orthorhombic Sr2InRhO5 (Cmc21) by r2SCAN meta-GGA -> potential-well depth of the polar phase (upper limit) 19.4 meV atom⁻¹, energy of the nonpolar reference structure relative to the polar phase 19.4 meV atom⁻¹